Calculated properties

## La2Co4B2SiGe (space group Amm2)
r2SCAN results
V/N: 15 A^3/atom

## MnZnGe (space group I4/mmm)
r2SCAN results
V/N: 15 A^3/atom